Computed values

Task: estimate the r2SCAN+rVV10 result for the reaction O-H* + Hf(NO3)4 → O-Hf(NO3)3* + HNO3 at a full inhibitor layer of bis(dimethylamino)dimethylsilane (bound by SiMe2(NMe2)2 + H* → SiC4H12N* + C2H7N; 1.7 per nm²) on amorphous HfO₂ film surface with an areal OH density of 6.7/nm² (1.19 nm² cell) (remark: not checked against measurements; one patch of a glass that a learned potential made).
Answer: reaction energy with the products still adsorbed, referenced to the separated reactants -1.32 eV and reaction energy to the fully separated products, referenced to the separated reactants -1.47 eV

Q: What does rev-vdW-DF2//r2SCAN+rVV10 give for the reaction [C8H17O3P]H* + MoO2Cl2 → [C8H17O3P]MoOCl2(OH)* at a full inhibitor layer of octylphosphonic acid (bound by OctPO3H2 → PC8H18O3* + ½ H2; 5.0 per nm²), less one molecule per cell, on TiN(100) (clean surface) (1.78 nm² cell) (remark: not checked against measurements; its electronic state is in doubt)?
A: The reaction energy with the products still adsorbed, referenced to the separated reactants is -1.13 eV.

Q: What does r2SCAN+rVV10 give for bis(ethylcyclopentadienyl)ruthenium adsorbed on a full inhibitor layer of aniline (bound by aniline → C6H6N* + ½ H2; 2.7 per nm²), less one molecule per cell, on bare W(110) (1.48 nm² cell) (remark: not checked against measurements)?
A: The molecular ΔE_ads (negative for binding) is -1.11 eV.

Q: What does r2SCAN+rVV10 give for the reaction [C6H5N]H* + Hf(NMe2)4 → [C6H5N]Hf(NMe2)3* + HNMe2 (Hf(NMe2)4 = tetrakis(dimethylamido)hafnium) at a full inhibitor layer of aniline (bound by aniline → C6H6N* + ½ H2; 3.7 per nm²) on bare Cu(110) slab (1.08 nm² cell) (remark: not checked against measurements)?
A: The reaction energy with the products still adsorbed, referenced to the separated reactants is 0.32 eV.

Task: estimate the transition-state theory on rev-vdW-DF2//r2SCAN+rVV10 result for the reaction [C2H3O2]* + CoCp(CO)2 → [C2H3O2]Co(C5H5)(CO)* + CO (CoCp(CO)2 = dicarbonyl(cyclopentadienyl)cobalt) at a full inhibitor layer of acetic acid (bound by AcOH + OH* → C2H3O2* + H2O; 0.7 per nm²) on methylated amorphous SiO2 (a model of SiOCH), with 2.8 Si-CH3 and 1.4 OH per nm² (1.45 nm² cell, gas at 10 Pa) (remark: not checked against measurements; one patch of a glass that a learned potential made; the slab may have a lower form; with estimated vibrations).
Answer: log10 k_fwd (k_fwd in s⁻¹, adsorbed reactant) at 250 °C -8.4

Task: estimate the transition-state theory on optB88-vdW//r2SCAN+rVV10 result for the reaction RuO4 → RuO3* + O* at a full inhibitor layer of 1-hexyne (bound by BuCCH → C6H9* + ½ H2; 6.3 per nm²), less one molecule per cell, on bare Ru(0001) (1.57 nm² cell, gas at 10 Pa) (remark: not checked against measurements; a structure isn't fully relaxed; from a constrained structure, not a true saddle; the adsorbed precursor is ionized, so this holds only at about one per cell; the inhibitors move aside, over an unknown barrier; the top may be a constrained point on the way into the layer; with estimated vibrations).
Answer: log10 k_fwd (k_fwd in s⁻¹, adsorbed reactant) at 250 °C 8.3